{"compound": "clean W(110) surface versus an a-HfO2 surface with 6.7 OH groups per nm²", "system": "initial uptake of tetrakis(dimethylamido)hafnium after the inhibitor (diethylamino)trimethylsilane (100 Pa; a layer with a one-molecule gap in each cell wherever it stays), precursor pressure of 10 Pa", "method": "transition-state theory on r2SCAN+rVV10 (no better than guessing on published processes)", "remark": "this method missed its lab check on sticking probabilities; first steps on ideal surfaces, not a film's selectivity; one patch of a glass that a learned potential made; this approach missed its lab check on selectivity; uptake on W(110) may be too high", "lg of the substrate-to-substrate uptake rate ratio, W(110) divided by HfO2, T = 150 °C": 0.0}
{"compound": "Cl2-induced oxidation in water of the Ga–P linkage in a Ga(OH)2(H2O)–PH2 cluster representing GaP", "system": "3 more waters included explicitly, 1 mol dm⁻³ etchant, oxidation proceeds stepwise", "method": "r2SCAN-D4/SMD//B3LYP-D4", "remark": "this method missed its lab check; no saddle was found, so a constrained structure stands in for it; includes the metal's uptake of water; the metal may hold too few waters", "Gibbs energy of the first transition state relative to the separated reactants (P-Cl forms and Cl-Cl breaks, 25 °C) [kJ/mol]": 10.9, "Gibbs free energy of TS2 (P–Cl bond formation) relative to the separated reactants at 25 °C [kJ/mol]": -201.0}
{"compound": "P21/c Hf0.5Zr0.5O2 with 9.38% of the cations replaced by Sr, charge-balanced by O vacancies at 4.69% site concentration", "system": "σ = 0, single SQS configuration, Zr15Hf14Sr3O61", "method": "r2SCAN+rVV10", "average effective coordination number of O": 3.2, "mean interatomic distance from O to its bonded neighbors [Å]": 2.133}
{"compound": "amorphous indium gallium zinc oxide with an atomic ratio of In:Ga:Zn = 4:1:1", "system": "O atom (bonded to 4 In; to 3 In without the defect; 2.82 Å from the defect) at interstitial H (charge -1; as H on metal; nearest metals Zn at 1.7 Å, In at 2.3 Å, In at 2.4 Å, In at 2.5 Å and In at 3.0 Å)", "method": "LAK on r2SCAN geometries", "remark": "such values missed their lab check; a learned potential made the glass; usually not the lowest form at this charge; includes a lasting rearrangement of the glass", "oxygen-17 quadrupolar coupling C_Q [MHz]": -2.78}
{"compound": "0.25 ML O(fcc)/Ir(111)-(2×2)", "system": "O atom (in C6H5CoO; bonded to C, and to Ir of the surface) of reacted CoCp(CO)2 (split into C6H5CoO (on Ir) and CO (on Ir)), θ = 0.98 nm⁻²", "method": "RPBE ΔSCF on r2SCAN+rVV10 geometries", "remark": "its lab check passed, but had no case like this; other products may be lower", "binding energy of the O 1s photoemission line (zero at the Fermi level, calibrated using one measured line) [eV]": 531.04}
{"compound": "SiO2 on Si0.5Ge0.5(001) strained to Si", "system": "O atom (bonded to 2 Si at 1.61 to 1.67 Å with an angle of 134°; 3.0 Å from the defect's centre; 1.4 Å into the amorphous SiO2 from the interface) at a Si dangling bond (backed by two Si and one Ge, a centre of the Pb family) with B in place of the Si (charge -1; spin moment 1 μB; 1.1 Å into the Si0.5Ge0.5 from the interface) in a stack", "method": "r2SCAN ΔSCF on HSE06 geometries", "remark": "atoms' shifts narrowly missed their lab check; one small model of the interface; the alloy is an ordered stand-in; the mean of any spin-split line", "ΔEB(O 1s) referenced to the average line position inside the a-SiO2 layer without the defect [eV]": -1.41}
{"compound": "[In(H2O)6]³⁺(aq) + C3H4N2(aq) ⇌ [In(C3H4N2)(H2O)5]³⁺(aq) + H2O", "system": "ligand, in any protonation state: pyrazole", "method": "ωB97M-V/SMD//B3LYP-D4 with 12 explicit outer waters", "remark": "this method missed its lab check; the method's mean absolute error on like measurements is 1.8 log units", "lg K for complex formation at 25 °C": 2.5, "standard Gibbs free energy change for the reaction at 25 °C [kJ/mol]": -14.3}
{"compound": "gas-phase reaction Si(nPr)(OMe)3 + H2O → Si(nPr)(OH)(OMe)2 + MeOH", "method": "CCSD(T)//PBE0-D3(BJ)", "remark": "not checked against measurements; the barrier from the reactants' complex may be much higher", "HTS − ΣH(separated reactants) at 298 K, one step [kJ/mol]": 98.5}
{"compound": "Fe–Ru pair (neutral atoms, isolated)", "system": "lowest-energy state found, with respect to the isolated atoms", "method": "scalar-relativistic Hartree-Fock", "remark": "not checked against measurements", "pair interaction energy at an interatomic distance of 1.2 Å [eV]": 43.01, "pair interaction energy at an interatomic distance of 1.3 Å [eV]": 28.49, "pair interaction energy at an interatomic distance of 1.4 Å [eV]": 20.17, "pair interaction energy at an interatomic distance of 1.5 Å [eV]": 14.60, "pair interaction energy at an interatomic distance of 1.6 Å [eV]": 10.28, "pair interaction energy at an interatomic distance of 1.8 Å [eV]": 5.225}
{"compound": "a-HfO2 (6.7 OH/nm²)", "system": "reaction Ru(tmm)(CO)3 → Ru(tmm)(CO)2* + CO (Ru(tmm)(CO)3 = tricarbonyl(trimethylenemethane)ruthenium) at a full inhibitor layer of butylphosphonic acid (bound by BuPO3H2 + OH* → PC4H10O3* + H2O; 3.3 per nm²), at a gas pressure of 10 Pa, in a 1.19 nm² simulation cell", "method": "transition-state theory on r2SCAN+rVV10", "remark": "not checked against measurements; a higher saddle may lie on the way; an unconfirmed saddle; an upper limit; one patch of a glass that a learned potential made; with estimated vibrations", "log10 of the first-order pre-exponential factor for reaction of the adsorbed species in s⁻¹ at 250 °C": 13.2, "log10 of the surface reaction rate constant relative to the adsorbed state, k in s⁻¹, T = 250 °C": -18.4}
{"compound": "an isolated pair of neutral Ca and Ti atoms", "system": "lowest electronic state found, spin-unrestricted", "method": "scalar-relativistic r2SCAN", "expectation value of S² at a separation of 0.2 Å": 0.00, "expectation value of S² at a separation of 0.25 Å": 2.02, "expectation value of S² at a separation of 0.3 Å": 2.01, "expectation value of S² at a separation of 0.35 Å": 2.01, "expectation value of S² at a separation of 0.4 Å": 0.00, "expectation value of S² at a separation of 0.45 Å": 0.00}
{"compound": "amorphous In-Ga-Zn oxide (In:Ga:Zn = 2:3:1)", "system": "In atom (bonded to 5 O and 1 H; to 6 O without the defect; 2.19 Å from the defect) at an O vacancy holding one H (charge +1; as H on metal; the missing O was bonded to 1 In and 2 Ga; nearest metals Ga at 1.8 Å, In at 2.2 Å, Ga at 2.9 Å, Ga at 3.4 Å and Ga at 3.6 Å)", "method": "DFT (r2SCAN)", "remark": "not checked against measurements; a learned potential made the glass; includes a lasting rearrangement of the glass; without the cell's charged background, about 0.2 eV higher per unit of positive charge; with the core hole its sign may differ", "initial-state contribution to the In 1s binding energy shift from the average over In atoms in the defect-free film [eV]": -0.09, "initial-state contribution to the In 1s binding energy shift, referenced to the same atom with no defect present [eV]": 0.23}
{"compound": "quartz (SiO2)", "space_group": "P3_221", "system": "Fe on the Si site (Fe_Si), most favourable atomic arrangement for each defect charge", "method": "DFT (r2SCAN)", "remark": "not checked against measurements", "Ω_rel at q = 0 [Å3]": 7.5}
{"compound": "gas-phase dissociative electron attachment e⁻ + SiMe3Br → SiMe2Br + CH3⁻", "method": "PBE0-D3(BJ)//ωB97X-D3(BJ)", "remark": "not checked against measurements", "0 K thermochemical threshold energy [eV]": 3.85}
{"compound": "first activated complex in the rupture of the Si–N linkage of Si(NH2)3-NHCH3 (cluster representing SiCN) by H2O with the participation of H3PO4 in the aqueous phase", "system": "3 further explicit waters, etchant at 1 mol/L, associative path; at this point: Si-O forms", "method": "B3LYP-D4/C-PCM", "Si–N(leaving group) distance [Å]": 1.897, "magnitude of the imaginary frequency ν‡ [cm⁻¹]": 126, "forming Si–O bond distance [Å]": 2.409, "bond angle between the attacking and departing groups [deg]": 167}
{"compound": "BHCl* → BH* + Cl* on Ni(111)", "method": "r2SCAN+rVV10//rev-vdW-DF2", "remark": "not checked against measurements", "reaction energy relative to isolated adsorbed species, without coadsorbate interactions [eV]": -0.45}
{"compound": "amorphous indium gallium zinc oxide with an atomic ratio of In:Ga:Zn = 1:1:4", "system": "O atom (bonded to 1 Ga and 2 Zn at 1.82 to 1.94 Å), sample 3, generated by quenching, no defect introduced", "method": "DFT (r2SCAN)", "remark": "such values missed their lab check; a learned potential made the glass", "oxygen-17 quadrupolar coupling C_Q [MHz]": 4.06, "quadrupolar asymmetry parameter ηQ": 0.32}
{"compound": "hydroxylated α-Al2O3(0001) surface with 15.3 bridging OH groups per nm²", "system": "band of the symmetric C-H stretch of CH3 bonded to O (3 modes per cell) at the reacting site after the step O-H* + Hf(OMe)4 → O-Hf(OMe)3* + MeOH, in-plane cell area of 1.4 nm²", "method": "r2SCAN+rVV10", "remark": "the product may have lower forms", "d_avg of the bonds involved in the stretching mode [Å]": 1.101, "Cartesian harmonic force constant k coupling the two atoms along their bond [eV/Å²]": 27.5}
{"compound": "the gas-phase dissociation SiMe2(NHSiMe3) → SiMe2 + NHSiMe3", "method": "ωB97M-V//ωB97X-D3(BJ)", "remark": "not checked against measurements", "bond dissociation energy at 0 K [eV]": 3.59}
{"compound": "amorphous indium gallium zinc oxide with an atomic ratio of In:Ga:Zn = 3:2:1", "system": "In atom (neighbours O at 2.03, 2.06, 2.14 and 2.17 Å; nearest metal In at 3.16 Å; 2.7 Å from the defect) at an O vacancy (charge +1; the missing O was bonded to 2 In, 1 Ga and 1 Zn; nearest metals Ga at 2.0 Å, Zn at 2.5 Å, In at 2.7 Å, In at 3.1 Å and In at 3.6 Å)", "method": "HSE06 on r2SCAN geometries", "remark": "not checked against measurements; a learned potential made the glass; it may ionize in a larger cell; this method's Ga and In couplings were 30 to 70% too small in two measured radicals; the isotropic part lacks core polarization; this form is never the stable one in HSE06", "isotropic part of the ¹¹⁵In hyperfine tensor [MHz]": 141, "weakest principal hyperfine coupling to the indium-115 nucleus [MHz]": 136, "principal ¹¹⁵In hyperfine coupling constant of intermediate magnitude [MHz]": 136, "¹¹⁵In hyperfine coupling tensor principal component (largest in magnitude) [MHz]": 151}
{"compound": "Rh", "space_group": "Fm-3m", "system": "(331) surface plane, unreconstructed (111) vicinal", "method": "LDA on rescaled PBEsol geometries", "remark": "not checked against measurements", "work function φ [eV]": 5.1, "experiment": "Rh (Fm-3m): work function = 5.03 eV (photoelectric)"}
{"compound": "clean copper (111) surface", "system": "tricarbonyl(trimethylenemethane)ruthenium adsorbed on a full inhibitor layer of 1,3-dimethylimidazol-2-ylidene (bound by IMe → C5H7N2* + ½ H2; 3.4 per nm²), at a gas pressure of 10 Pa, in a 1.48 nm² simulation cell", "method": "transition-state theory on r2SCAN+rVV10", "remark": "not checked against measurements; with estimated vibrations", "log10 of the equilibrium fractional coverage of the molecular (non-dissociated) precursor state at 250 °C, ignoring its reactions": -9.9}
{"compound": "clean ruthenium (0001) surface", "system": "reaction [C2H5S]* + Hf(NMe2)4 → NMe2* + [C2H5S]Hf(NMe2)3 (Hf(NMe2)4 = tetrakis(dimethylamido)hafnium) at a full inhibitor layer of diethyl sulfide (bound by Et2S → C2H5S* + C2H5*; 2.5 per nm²), at a gas pressure of 10 Pa, in a 1.57 nm² simulation cell", "method": "transition-state theory on r2SCAN+rVV10", "remark": "not checked against measurements; no saddle was found; the products lie above the transition state; with estimated vibrations", "log10(net TOF / s⁻¹) at 150 °C, without competing reactions": -21.8, "log10(net TOF / s⁻¹) at 250 °C, without competing reactions": -17.1, "log10(net TOF / s⁻¹) at 350 °C, without competing reactions": -13.9}
{"compound": "beta-Ga2O3", "space_group": "C2/m", "system": "Ni on Ga's site, charge 0, spin 1/2, on the Ga site with 6 O at a mean 2.00 Å, about C1 symmetry, nucleus: Ga with 4 O at 1.81 to 1.87 Å, 3.37 Å from the atom with the most spin", "method": "hybrid DFT (HSE06)", "⁶⁹Ga quadrupole coupling constant [MHz]": -17.7, "electric field gradient asymmetry parameter": 0.80, "Voronoi atomic spin population ρ [electrons]": 0.003, "integrated s spin density inside the atomic PAW sphere [electrons]": 0.001, "PAW-sphere p spin population of the atom [electrons]": 0.001, "d-orbital spin population in the atom's PAW sphere [electrons]": 0.001}
{"compound": "P21/c ZrO2 with 12.5% of the cations replaced by Fe, charge-balanced by O vacancies at 3.12% site concentration", "system": "σ = 0, single SQS configuration, Zr28Fe4O62", "method": "DFT (r2SCAN)", "remark": "not checked against measurements", "average ion-clamped dielectric constant ε∞": 5.02}
{"compound": "ZB InAs", "system": "Li on the In site (Li_In), -2 charge state, excluding phonon scattering by free carriers", "method": "PBEsol (partly with r2SCAN force constants) + T-matrix and Boltzmann transport", "remark": "the same calculation in r2SCAN missed its lab check on dopants that give free carriers; the defect's scattering is probably a little low; the change in the bonds probably reaches beyond the atoms calculated; the host's gap nearly or wholly closes in this functional", "defect concentration at which κ_latt(300 K) is 10% below its defect-free value [cm^-3]": 6.2e+18, "defect concentration at which κ_latt(300 K) is 50% below its defect-free value [cm^-3]": 9.7e+19}
{"compound": "reaction AlH(hfac)* → Al(hfac)* + H* on Al-terminated θ-CuAl2(001)", "system": "hfac: hexafluoroacetylacetonate", "method": "r2SCAN+rVV10//rev-vdW-DF2", "remark": "this method puts whole depositions too far uphill", "reaction energy relative to isolated adsorbed species, without coadsorbate interactions [eV]": 0.74}
{"compound": "In,Nb co-doped antipolar orthorhombic Pbca ZrO2 with 3.12% In and 3.12% Nb on the cation sites", "system": "σ = 0, single SQS configuration, Zr30InNbO64", "method": "r2SCAN+rVV10", "Q_Bader(In), mean [e]": 2.04, "Q_Bader(Zr), mean [e]": 2.69, "Q_Bader(Nb), mean [e]": 2.88, "Q_Bader(O), mean [e]": -1.34}
{"compound": "P42/mnm phase of SnO2 containing 1.1×10²¹ phosphorus atoms per cm³ in place of 4.17% of its tin atoms", "system": "periodic dopants in charge state q = 0, undoped lattice parameters from r2SCAN, w/o SOC", "method": "DFT (r2SCAN)", "remark": "not checked against measurements", "n/ND": 1}
{"compound": "borophosphosilicate glass (Si28B6P4O75, B:P:Si = 3:2:14)", "system": "reaction P-O + H2O → P-OH + H-O of one molecule with one P-O bond, lowest value found among bonds of this type", "method": "r2SCAN on r2SCAN+rVV10 geometries", "remark": "the same calculation in r2SCAN+rVV10 missed its lab check on reaction energies; the glass is a bond-switching model", "reaction energy ΔE referenced to the isolated molecule and the bare glass, negative if favorable [eV]": -0.59}
{"compound": "Ca interstitial in a-Si3N4", "system": "q = 0 e, averaged over the simulation cells", "method": "DFT (r2SCAN)", "remark": "a learned potential made the glass; the guest binds to a flaw of the glass in some cells", "q_Bader(Ca) at the starting point of migration [e]": 1.57, "total magnetization at the starting point of the migration path [μ_B]": 0, "minimum Ca–neighbour separation at the beginning of the migration path [Å]": 2.30, "glass strain energy at the initial minimum of the migration path [eV]": 4.71}
{"compound": "bare RuAl(110)", "system": "F atom (bonded to B, and to Al of the surface) of intact adsorbed BF3, coverage 1.00 per nm²", "method": "r2SCAN ΔSCF on r2SCAN+rVV10 geometries", "remark": "not checked against measurements", "ΔEB(F 1s) relative to B-bonded F in BF3 gas with the surface's pre-adsorption work function added [eV]": -4.18, "initial-state part of BE(F 1s) + Φ(adsorbate-free surface) − BE(1s of B-bonded F in BF3 gas) [eV]": -0.33, "F 1s core-level shift minus its initial-state part, both relative to F bonded to B in gas-phase BF3 and with the adsorbate-free surface work function added [eV]": -3.85}